First-principles data

SCAN+rVV10 run on CoPtNi2Al4 [#139], neutral aluminum monovacancy (VAl), 32-atom cell, from the pure elements (remark: doubtful: it includes the strain energy of another functional's geometry) finished: formation energy = 2.86 eV